Calculated properties

Crystal; Symmetry; System; Theory; Remark; Result
tetragonal MgBeZn₂O₄; I4̄2m; aluminum at the magnesium position, substitution level 1/4; TASK; -; "reflectance at 589 nm 0.102 %; refractive index at 589 nm 1.030; extinction coefficient at 589 nm 0.058; refractive index at 193 nm 1.865; extinction coefficient at 193 nm 0.218"
Lu2Sn2O7; Fd-3m; -; HSE06+BSE; -; "reflectance at 589 nm 12.56 %; refractive index at 589 nm 2.098"
tetragonal Y₃AuZn₂; P4/mmm; -; PBEsol; -; "reflectance at 589 nm 57.26 %; refractive index at 589 nm 2.498; extinction coefficient at 589 nm 3.337; refractive index at 193 nm 1.518; extinction coefficient at 193 nm 2.097"
monoclinic ZnAl₅; P2/m; -; MS0; -; "reflectance at 589 nm 89.91 %; refractive index at 589 nm 1.462; extinction coefficient at 589 nm 7.202; refractive index at 193 nm 0.106; extinction coefficient at 193 nm 2.271"
monoclinic CaGe₂P₂; C2/m; -; rev-vdW-DF2; -; "reflectance at 589 nm 47.55 %; refractive index at 589 nm 4.866; extinction coefficient at 589 nm 1.644; refractive index at 193 nm 0.642; extinction coefficient at 193 nm 2.149"
AlIn3N3As; Pm; -; r²SCAN+rVV10; -; "reflectance at 589 nm 23.84 %; refractive index at 589 nm 2.886; extinction coefficient at 589 nm 0.238; refractive index at 193 nm 2.019; extinction coefficient at 193 nm 1.699"
trigonal Hf₆In₂N; P3̄m1; -; r2SCAN; -; "reflectance at 589 nm 49.31 %; refractive index at 589 nm 3.002; extinction coefficient at 589 nm 2.770; refractive index at 193 nm 1.785; extinction coefficient at 193 nm 1.951"
Ag4TeS5; I4/m; -; WC; -; "reflectance at 589 nm 51.43 %; refractive index at 589 nm 3.000; extinction coefficient at 589 nm 2.951; refractive index at 193 nm 1.314; extinction coefficient at 193 nm 1.698"
orthorhombic Ba₂Mg₆SiGe₂; Amm2; -; r2SCAN; -; "reflectance at 589 nm 49.24 %; refractive index at 589 nm 4.215; extinction coefficient at 589 nm 2.453; refractive index at 193 nm 0.637; extinction coefficient at 193 nm 1.686"
HfTaAl4; F-43m; Sc substituting for Hf, 1 in 4; r2SCAN; -; "reflectance at 589 nm 55.21 %; refractive index at 589 nm 4.078; extinction coefficient at 589 nm 3.261; refractive index at 193 nm 1.421; extinction coefficient at 193 nm 2.547"
orthorhombic SrCu₂O₃; Pmmn; -; r2SCAN; -; "reflectance at 589 nm 8.314 %; refractive index at 589 nm 1.524; extinction coefficient at 589 nm 0.527; refractive index at 193 nm 1.554; extinction coefficient at 193 nm 1.076"
cubic BN; F4̄3m; chlorine at the nitrogen position, substitution level 1/16; TASK; -; "reflectance at 589 nm 13.90 %; refractive index at 589 nm 1.764; extinction coefficient at 589 nm 0.746; refractive index at 193 nm 2.145; extinction coefficient at 193 nm 0.093"
Sc4NiPt3Cu4Sn4; P-43m; -; PBEsol; -; "reflectance at 589 nm 55.79 %; extinction coefficient at 589 nm 3.222; refractive index at 193 nm 1.532; extinction coefficient at 193 nm 2.451"
trigonal ScHf₂B₆; P3̄1m; tungsten at the hafnium position, substitution level 1/12; r2SCAN; doubtful; "reflectance at 589 nm 45.93 %; extinction coefficient at 589 nm 2.266"
Hf3TiC3N; Amm2; -; r2SCAN; -; "reflectance at 589 nm 32.74 %; refractive index at 589 nm 2.991; extinction coefficient at 589 nm 1.363; refractive index at 193 nm 2.162; extinction coefficient at 193 nm 1.887"
ZnCdW2Se8; P2; -; PBEsol; -; "reflectance at 589 nm 50.53 %; refractive index at 589 nm 2.469; extinction coefficient at 589 nm 2.816; refractive index at 193 nm 1.913; extinction coefficient at 193 nm 1.866"
beta-Zn₂V₂O₇; C2/m; -; r2SCAN; doubtful: two programs disagree under PBEsol; "reflectance at 589 nm 20.43 %; extinction coefficient at 193 nm 1.446"
MgIn3Ga2O8; Imm2; -; r2SCAN; -; "reflectance at 589 nm 3.963 %; refractive index at 589 nm 1.185; extinction coefficient at 589 nm 0.402; refractive index at 193 nm 2.074; extinction coefficient at 193 nm 0.611"
orthorhombic Pt₃AuB₄; C222; -; PBEsol; -; "reflectance at 589 nm 39.97 %; refractive index at 589 nm 2.972; extinction coefficient at 589 nm 2.007; refractive index at 193 nm 1.620; extinction coefficient at 193 nm 1.889"
Ba4Sn3TeS12; Pm; -; PBEsol; -; "reflectance at 589 nm 29.75 %; refractive index at 589 nm 3.332; extinction coefficient at 589 nm 0.456; refractive index at 193 nm 1.696; extinction coefficient at 193 nm 2.253"
tetragonal Zr₄GaC; P4/mcc; -; r2SCAN; -; "reflectance at 589 nm 54.88 %; refractive index at 589 nm 2.616; extinction coefficient at 589 nm 3.180; refractive index at 193 nm 2.066; extinction coefficient at 193 nm 2.327"
orthorhombic SrIr₂In₂; Fmmm; -; r2SCAN; -; "reflectance at 589 nm 56.08 %; refractive index at 589 nm 2.882; extinction coefficient at 589 nm 3.344; refractive index at 193 nm 1.605; extinction coefficient at 193 nm 1.470"
graphite (C); P63/mmc; Co substituting for C (site 1 of 2), 6.25% Co; LDA; -; "reflectance at 589 nm 22.29 %; refractive index at 589 nm 1.934; extinction coefficient at 589 nm 1.160; refractive index at 193 nm 0.846; extinction coefficient at 193 nm 0.827"
monoclinic Mo₄W₂Si₃; C2; -; PBEsol; -; "reflectance at 589 nm 53.62 %; refractive index at 589 nm 4.491; extinction coefficient at 589 nm 2.929; refractive index at 193 nm 1.186; extinction coefficient at 193 nm 2.435"